Calculated properties

At the DFT-HSE06 level, an O vacancy in a stack of orthorhombic Hf0.5Zr0.5O2 sandwiched between TiN(111) electrodes with an O excess of 5.6 nm⁻² (sheet concentration of 6.3×10¹³ cm⁻² in orthorhombic-phase Hf0.5Zr0.5O2, 3.9 Å from the electrode's outer atomic plane at interface 1, site with bonds to 2 Hf and 1 Zr) (remark: one site in one model; includes a false magnetism of the electrode) shows a number of Bader electrons that the electrode gains from the defect of -0.01 and a shortest distance across the vacancy, Hf-Hf of 3.29 Å.
According to DFT-HSE06, an O vacancy in a stack of amorphous HfO2 between TaN(001) electrodes (2.1 Å from the electrode's outer plane at interface 1, at a site bonded to 3 Hf + 1 Ta, 8.0×10¹³ per cm²) (remark: one site in one model) has a number of Bader electrons that the electrode gains from the defect of 0.40.
At the LAK level, Al on Hf's site in a stack of orthorhombic Hf0.5Zr0.5O2 between W(001) electrodes (3.1 Å from the electrode's outer plane at interface 1, in the orthorhombic Hf0.5Zr0.5O2, at a site bonded to 6 O, 7.5×10¹³ per cm²) (remark: one site in one model) shows a number of Bader electrons that the electrode gains from the defect of -0.41 and a Bader charge of the Al atom of 2.58 e.
According to DFT-HSE06, H substituting for O in a TiN(001)/monoclinic HfO2(010)/TiN(001) stack (1.8 Å from the outermost atomic plane of the electrode at interface 1, coordinated by 3 Hf and 1 Ti, 9.4×10¹³ cm⁻²) (remark: one site in one model) has a number of Bader electrons that the electrode gains from the defect of 0.49 and a Bader charge of the H atom of -0.62 e.
According to DFT-r2SCAN, V_O in a TiN(001)/a-Ta2O5/TiN(001) stack (N = 8.6×10¹³ cm⁻², a-Ta2O5 site coordinated to 3 Ta, 9.0 Å from the electrode's outermost plane at interface 1) (remark: one site in one model; only metastable here) has a number of Bader electrons that the electrode gains from the defect of -0.04 and a shortest distance across the vacancy, Ta-Ta of 3.53 Å.
At the DFT-HSE06 level, interstitial-type O defect in an electrode/dielectric/electrode stack of Pt(111) and amorphous HfO2 (9.3 Å off the electrode's outermost plane at interface 2, located in a-HfO2, 9.9×10¹³ per cm²) (remark: one site in one model; the defect moves or rebonds away from this site; includes another atom's leaving its site; run without spin) shows a number of Bader electrons that the electrode gains from the defect of -0.91, a length of the O atom's shortest bond, to Hf of 2.04 Å and a Bader charge of the O atom of -1.38 e.
At the LAK level, interstitial Cl in a stack of amorphous Al2O3 between Mo(110) electrodes (2.6 Å from the electrode's outer plane at interface 1, 8.9×10¹³ per cm²) (remark: one site in one model; unstable Bader basins) shows a number of Bader electrons that the electrode gains from the defect of -0.51 and a Bader charge of the Cl atom of -0.80 e.
At the DFT-HSE06 level, interstitial H in a stack of amorphous HfO2 and amorphous SiO2 between TiN(001) electrodes with 1.7 more O per nm² (1.0 Å from the electrode's outer plane at interface 1 (with the amorphous HfO2), 8.6×10¹³ per cm²) (remark: one site in one model) shows a number of Bader electrons that the electrode gains from the defect of 0.37 and a Bader charge of the H atom of 0.43 e.
According to DFT-PBEsol, V_O in a monoclinic-HfO2(010) stack between W(110) electrodes (1.7 Å from the outermost atomic plane of the electrode at interface 1, coordinated by 1 Hf and 2 W, 9.4×10¹³ cm⁻²) (remark: one site in one model) has a number of Bader electrons that the electrode gains from the defect of 0.94.
According to LAK, interstitial-type H defect in an electrode/dielectric/electrode stack of Pt(111) and amorphous Al2O3 (interface 1, 1.1 Å from the electrode's surface plane, 9.9×10¹³ /cm²) (remark: one site in one model; run without spin) has a number of Bader electrons that the electrode gains from the defect of -0.05 and a Bader charge of the H atom of -0.03 e.
According to DFT-HSE06, oxygen vacancy in TaN(001)/amorphous SiO2/TaN(001) capacitor stack with 4.0 nm⁻² of additional oxygen (N = 8.0×10¹³ cm⁻², a-SiO2 site coordinated to 2 Si, 8.0 Å from the electrode's outermost plane at interface 2) (remark: one site in one model; unstable Bader basins) has a number of Bader electrons that the electrode gains from the defect of 0.01.
At the DFT-HSE06 level, F on O's site in a stack of monoclinic HfO2(001) between TaC(001) electrodes (2.1 Å from the outermost atomic plane of the electrode at interface 1, coordinated by 2 Hf and 1 Ta, 7.5×10¹³ cm⁻²) (remark: one site in one model; only metastable here) shows a number of Bader electrons that the electrode gains from the defect of 0.33 and a Bader charge of the F atom of -0.84 e.
At the DFT-HSE06 level, interstitial B in a stack of monoclinic ZrO2(010) between TiN(001) electrodes with 5.5 more O per nm² (1.2 Å from the electrode's outer plane at interface 1, 9.2×10¹³ per cm²) (remark: one site in one model) shows a number of Bader electrons that the electrode gains from the defect of 1.56 and a Bader charge of the B atom of 2.35 e.
According to LAK, Cl on O's site in a stack of amorphous HfO2 between Ru(0001) electrodes (1.9 Å from the outermost atomic plane of the electrode at interface 1, coordinated by 3 Hf and 1 Ru, 10.5×10¹³ cm⁻²) (remark: one site in one model; includes another atom's leaving its site) has a number of Bader electrons that the electrode gains from the defect of 0.43 and a Bader charge of the Cl atom of -0.67 e.
At the DFT-PBEsol level, an O vacancy in a stack of amorphous SiO2 between W(110) electrodes with 1.8 more O per nm² (1.7 Å from the electrode's outer plane at interface 2, at a site bonded to 1 Si + 2 W, 8.8×10¹³ per cm²) (remark: one site in one model) shows a number of Bader electrons that the electrode gains from the defect of 0.51.
At the DFT-HSE06 level, interstitial H in a stack of monoclinic HfO2(010) between Mo(110) electrodes with 5.6 more O per nm² (4.1 Å from the electrode's outer plane at interface 1, in the monoclinic HfO2, 9.4×10¹³ per cm²) (remark: one site in one model; the defect moves or rebonds away from this site) shows a number of Bader electrons that the electrode gains from the defect of -0.41, a length of the H atom's shortest bond, to Hf of 2.12 Å and a Bader charge of the H atom of -0.62 e.
According to DFT-r2SCAN, interstitial O in a stack of amorphous SiO2 between Mo(110) electrodes with 1.8 more O per nm² (7.3 Å from the electrode's outer plane at interface 1, in the amorphous SiO2, 8.9×10¹³ per cm²) (remark: one site in one model; includes another atom's leaving its site; only metastable here; a level is partly filled, so the charge isn't a whole one) has a number of Bader electrons that the electrode gains from the defect of -0.52 and a Bader charge of the O atom of -1.15 e.
At the DFT-HSE06 level, F on O's site in a stack of amorphous SiO2 between Pt(111) electrodes (2.2 Å from the electrode's outer plane at interface 1, at a site bonded to 2 Pt + 1 Si, 9.9×10¹³ per cm²) (remark: one site in one model; run without spin) shows a number of Bader electrons that the electrode gains from the defect of 0.43 and a Bader charge of the F atom of -0.88 e.
According to LAK, interstitial N in a stack of amorphous Al2O3 between TiN(001) electrodes (1.7 Å from the electrode's outer plane at interface 1, 8.6×10¹³ per cm²) (remark: one site in one model) has a number of Bader electrons that the electrode gains from the defect of -1.62 and a Bader charge of the N atom of -1.88 e.
According to DFT-r2SCAN, interstitial H in a stack of monoclinic HfO2(001) between Ti3AlC(001) electrodes (1.8 Å from the electrode's outer plane at interface 1, 7.5×10¹³ per cm²) (remark: one site in one model) has a number of Bader electrons that the electrode gains from the defect of -0.50, a length of the H atom's shortest bond, to Hf of 2.05 Å and a Bader charge of the H atom of -0.67 e.
At the DFT-PBEsol level, O_i defect in a TiN(001)/a-SiO2/TiN(001) capacitor stack with an added O areal density of 1.7 nm⁻² (interface 1, 2.0 Å from the electrode's surface plane, 8.6×10¹³ /cm²) (remark: one site in one model) shows a number of Bader electrons that the electrode gains from the defect of -1.05 and a Bader charge of the O atom of -1.23 e.
At the DFT-r2SCAN level, N on O's site in a stack of amorphous Al2O3 between TaN(001) electrodes with 4.8 more O per nm² (2.1 Å from the electrode's outer plane at interface 1, at a site bonded to 2 Al + 1 Ta, 8.0×10¹³ per cm²) (remark: one site in one model) shows a number of Bader electrons that the electrode gains from the defect of -0.21, a length of the N atom's shortest bond, to Ta of 1.79 Å and a Bader charge of the N atom of -1.70 e.